Computed values

At the r2SCAN level, Rb2Na2ThO4 (#12) shows a theoretical Eg^dir of 2.456 eV. At the r2SCAN level, ordered TaW0.5Mo0.5 (#99) shows a theoretical band-gap energy of 0.00 eV. According to HSE06, Pd2PtSn (P4/mmm) (-3% biaxial strain in the (001) plane) (remark: doubtful: the average over energy may be far from the value at the Fermi level itself, and can even change the other way) has a near-Fermi-level density of states (DOS, window half-width ≈ 0.2 eV) of 0.202 states/eV per atom. According to HSE06, MgInAlO4 (R3m) (+3% uniaxial strain along [0001], other dimensions held) has a theoretical band-gap energy of 4.07 eV.